r²SCAN on r²SCAN+rVV10 geometries gives the reaction Al-N + NH3 → Al-NH2 + H-N of one molecule with one Al-N bond in Al3O3N glass (at one 2.04 Å bond picked as typical, with the attacked Al bonded to 4 O and 1 N, and the leaving N to 4 Al at angles of 108°, 117° and 124° to the bond) (remark: the same calculation in r2SCAN+rVV10 missed its lab check on reaction energies; a learned potential made the glass; other bonds change too; the search is unsure in glasses with a metal; the molecule splits at another bond first) a reaction energy relative to the gas-phase molecule and the pristine glass (negative = exothermic) of 2.08 eV. optB88-vdW//rev-vdW-DF2 predicts that the reaction Al(CH3)3Cl* → Al(CH3)2Cl* + CH3* on Rh(100) (remark: this method puts whole depositions too far uphill) has a reaction energy relative to isolated adsorbed species, without coadsorbate interactions of -1.21 eV. optB88-vdW//rev-vdW-DF2 gives the reaction CH3CH2CH2CH* → CH3CH2CH2C* + H* on Al/Ru-terminated RuAl(110) (remark: not checked against measurements) a reaction energy relative to isolated adsorbed species, without coadsorbate interactions of -0.76 eV. PBE0-D3(BJ) on r²SCAN+rVV10 geometries predicts that the reaction Si-C + HBr → Si-Br + H-C of one molecule with one Si-C bond in amorphous Si40O40N18C10H14 cell representing SiOCN with 11 at.% H (at one 1.84 Å bond picked as typical, with the attacked Si bonded to 1 O and 3 C, and the leaving C to 2 H and 2 Si at angles of 105°, 109° and 114° to the bond) (remark: the same calculation in r2SCAN+rVV10 missed its lab check on reaction energies; the glass is a bond-switching model) has a reaction energy relative to the gas-phase molecule and the pristine glass (negative = exothermic) of 0.70 eV. rev-vdW-DF2 predicts that Ta(CH3O)4(NH)* → Ta(CH3O)3(NH)* + CH3O* on the N-terminated ε-TaN(10-11) surface (remark: this method puts whole depositions too far uphill) has a reaction energy relative to isolated adsorbed species, without coadsorbate interactions of -1.16 eV. ωB97M-V//r²SCAN+rVV10 gives the etch step (*N)2Si(OH)2 + H2O(g) + NH3(g) → (*N)Si(OH)3 + *NH + NH3(g) (H2O breaking the Si-N back bond, with NH3 as the proton's relay; once the site has reacted with 1 H2O; the site also has a dative bond to *NH2) on β-Si3N4(0001) with 6.0 NH2 and 6.0 NH per nm² (1.50 nm² cell) (remark: not checked against measurements; other bonds change too) a reaction energy ΔE = E(separated products) − E(separated reactants) of -1.58 eV, an energy of reaction at the most favorable site found, from isolated reactants to desorbed products of -1.64 eV, a reaction energy before product desorption, relative to the separated reactants of -1.95 eV and a desorption energy (E_des) of the gas-phase product of 0.36 eV. r²SCAN+rVV10 predicts that the reaction SnH2* → Sn* + H2(g) (elimination from an adsorbed fragment; the group's H leaves with one of its own H atoms) bridging the two atoms of one dimer (Si and Si) on otherwise adsorbate-free Si(001)-(2×1) (2.36 nm² cell) (remark: not checked against measurements) has a reaction energy to the separated products of 0.18 eV. r²SCAN+rVV10 gives the etch step (*Si)SiH3 + *Ge-H → *Si-*Ge + SiH4(g) (SiH4 leaving, with a neighbour's H; once the site has reacted with 2 H2) on H-terminated Si0.5Ge0.5(100)-(2×1) with one H per dimer atom (at the Si that starts bonded to H at 1.48, H at 1.49, H at 1.49 and Si at 2.35 Å, whose 2.35 Å bond breaks, 1.22 nm² cell) (remark: not checked against measurements; one random arrangement of the alloy; the atom is taken from another neighbour than the equation's) a reaction energy (to the separated products, at the best site found) of 1.46 eV. optB88-vdW//rev-vdW-DF2 predicts that the reaction Co(tmeda)Cl2* → Co(tmeda)Cl* + Cl* on Co/Si-terminated CoSi2(110) (tmeda: tetramethylethylenediamine) (remark: this method puts whole depositions too far uphill) has a reaction energy relative to isolated adsorbed species, without coadsorbate interactions of -0.60 eV. rev-vdW-DF2 on r²SCAN+rVV10 geometries predicts that the reaction S-S + H2O → S-OH + H-S of one molecule with one S-S bond in GeS2 glass (at one 2.06 Å bond picked for a low transition state, with the attacked S bonded to 1 S and 1 Ge, and the leaving S to 1 S and 1 Ge at an angle of 100° to the bond) (remark: the same calculation in r2SCAN+rVV10 missed its lab check on reaction energies; a learned potential made the glass) has a reaction energy relative to the gas-phase molecule and the pristine glass (negative = exothermic) of 0.92 eV. RPBE//rev-vdW-DF2 predicts that the elementary step Al(CH3CH(CH2)CH3)2F(ads) → Al(CH3CH(CH2)CH3)2(ads) + F(ads) on ZrAl3(110) (D0₂₃ structure, Al termination) (remark: this method puts whole depositions too far uphill) has a reaction energy relative to isolated adsorbed species, without coadsorbate interactions of 0.14 eV. r²SCAN+rVV10//rev-vdW-DF2 predicts that bond scission in Si2H6* yielding SiH3SiH2* + H* on Si-terminated HfSi(210) (axes chosen so that b < c < a) (remark: not checked against measurements; an adsorbate has partly split) has a reaction energy relative to isolated adsorbed species, without coadsorbate interactions of -0.27 eV. optB88-vdW//rev-vdW-DF2 predicts that Si3H8* → SiH3SiHSiH3* + H* on Ru/Si-terminated CsCl-type RuSi(110) with 7.2 Cl/nm² preadsorbed (0.97 nm² cell) (remark: not checked against measurements; the surface itself rearranges; the layer rearranges into a higher form than its reference, and a lower one may exist; it may split as it lands; an adsorbate has partly split; an adsorbed state may be short-lived) has a reaction energy relative to isolated adsorbed species, without coadsorbate interactions of 0.21 eV. rev-vdW-DF2 gives the reaction Ir(cyclo[C(CH2)CHCHCHCH])* → Ir* + cyclo[C(CH2)CHCHCHCH]* on Ir(211) precovered with 3.7 O per nm² (1.09 nm² cell) (remark: this method puts whole depositions too far uphill) a reaction energy relative to isolated adsorbed species, without coadsorbate interactions of 0.43 eV. r²SCAN+rVV10//rev-vdW-DF2 predicts that the reaction PtI2* → PtI* + I* on Pt(111) (remark: this method puts whole depositions too far uphill) has a reaction energy relative to isolated adsorbed species, without coadsorbate interactions of -0.11 eV. RPBE//rev-vdW-DF2 gives the formation of N(CH3)2* and SiBr* from SiBrN(CH3)2* on (021)-oriented C49-TiSi2 with silicon termination (axis convention a < c < b) (remark: not checked against measurements) a reaction energy relative to isolated adsorbed species, without coadsorbate interactions of -0.32 eV.